| Formula | Space group | Method | Magnetic moment per atom [μB per atom] |
|---|---|---|---|
| tetragonal ThAu$_2$Si$_2$ | I4/mmm | DFT-PBE | 0.00 |
| AgGe2SbTe4 | R-3m | DFT (r2SCAN) | 0.00 |